DFT results

Cr3Ge (Fm-3m) (+1% biaxial strain in the (111) plane, other dimensions held) was studied in DFT (LDA), where its net magnetic moment equals 0.0 μB per atom.
Within DFT (r2SCAN), cubic Co1 Ir1 Mn1 Sn1 (F$\bar{4}$3m) is found to have a net magnetic moment of 1.3 μB per atom.
Within DFT (LDA), tetragonal O4 Ta1 Ti1 (I$\bar{4}$m2) (ε$_{biax}$ = +1.6% in the (001) plane) is found to have a net magnetic moment of 0.1 μB per atom.
SrRhCl6 (R-3m) was studied in DFT (PBEsol), where its net magnetic moment equals 0.1 μB per atom.